compound & space group & functional & plasma energy [eV] & square root of the mean-square Fermi velocity [×10⁵ m/s] & ρ·λ [×10⁻¹⁶ Ω m²] & plasma frequency along the direction where it is lowest [eV] & max. plasma freq. [eV] & resistivity × MFP along the best axis [×10⁻¹⁶ Ω m²] \\
\hline
AlGe$_3$Sr$_4$ & Pmm2 & DFT-r2SCAN & 2.18 & 4.55 & 50.7 & 0.46 & 2.94 & 27.2 \\
Al$_4$AuFe$_3$ & P4/mmm & DFT-r2SCAN & 3.65 & 3.12 & 15.9 & 2.76 & 4.02 & 13.7 \\
RhY$_3$Zn$_2$ & Cmmm & DFT-r2SCAN & 3.39 & 4.17 & 18.9 & 3.19 & 3.50 & 17.5 \\
Cu$_2$Sc$_3$Zn$_7$ & R$\bar{3}$m & DFT-r2SCAN & 4.87 & 4.85 & 10.9 & 4.54 & 5.02 & 10.2 \\